{"formula": "Al2Pd3Y", "sg": "P63/mmc, hexagonal", "xc": "r2SCAN", "absorption of a small sphere in water (400 to 700 nm) [μm²/μm³]": 28, "absorption of a small sphere in water (700 to 1350 nm) [μm²/μm³]": 5.5}
{"formula": "Ni4Sr2GeAs3", "sg": "P-4m2, tetragonal", "xc": "r2SCAN", "absorption of a small sphere in water (400 to 700 nm) [μm²/μm³]": 28, "absorption of a small sphere in water (700 to 1350 nm) [μm²/μm³]": 7.6}
{"formula": "InPd3Ti", "sg": "C2/m, monoclinic", "xc": "r2SCAN", "absorption of a small sphere in water (400 to 700 nm) [μm²/μm³]": 12, "absorption of a small sphere in water (700 to 1350 nm) [μm²/μm³]": 3.9}
{"formula": "TaPt12Al3", "sg": "P4/mmm", "xc": "r2SCAN", "absorption of a small sphere in water (400 to 700 nm) [μm²/μm³]": 8.7, "absorption of a small sphere in water (700 to 1350 nm) [μm²/μm³]": 2.6}
{"formula": "ordered Sn0.2Ge0.8Te", "sg": "Immm, orthorhombic", "xc": "r2SCAN+rVV10", "absorption of a small sphere in water (400 to 700 nm) [μm²/μm³]": 5.9, "absorption of a small sphere in water (700 to 1350 nm) [μm²/μm³]": 1.1}
{"formula": "Ga6IrY2", "sg": "C2/m, monoclinic", "xc": "r2SCAN", "absorption of a small sphere in water (400 to 700 nm) [μm²/μm³]": 13, "absorption of a small sphere in water (700 to 1350 nm) [μm²/μm³]": 4.9}
{"formula": "PtFe7", "sg": "Im-3m, cubic", "xc": "r2SCAN", "absorption of a small sphere in water (400 to 700 nm) [μm²/μm³]": 15, "absorption of a small sphere in water (700 to 1350 nm) [μm²/μm³]": 5.4}
{"formula": "SrCu5Si2", "sg": "Immm", "xc": "r2SCAN", "absorption of a small sphere in water (400 to 700 nm) [μm²/μm³]": 28, "absorption of a small sphere in water (700 to 1350 nm) [μm²/μm³]": 5.2}
{"formula": "ZnPt6Fe", "sg": "P4/mmm, tetragonal", "xc": "r2SCAN", "absorption of a small sphere in water (400 to 700 nm) [μm²/μm³]": 11, "absorption of a small sphere in water (700 to 1350 nm) [μm²/μm³]": 3.1}
{"formula": "Mg3Pd3AgZn2", "sg": "P-62m", "xc": "r2SCAN", "absorption of a small sphere in water (400 to 700 nm) [μm²/μm³]": 22, "absorption of a small sphere in water (700 to 1350 nm) [μm²/μm³]": 4.4}
{"formula": "In2PdLa", "sg": "Cmcm, orthorhombic", "xc": "r2SCAN", "absorption of a small sphere in water (400 to 700 nm) [μm²/μm³]": 17, "absorption of a small sphere in water (700 to 1350 nm) [μm²/μm³]": 5.3}
{"formula": "ZnIrCaSi2", "sg": "I-4m2, tetragonal", "xc": "r2SCAN", "absorption of a small sphere in water (400 to 700 nm) [μm²/μm³]": 19, "absorption of a small sphere in water (700 to 1350 nm) [μm²/μm³]": 6.6}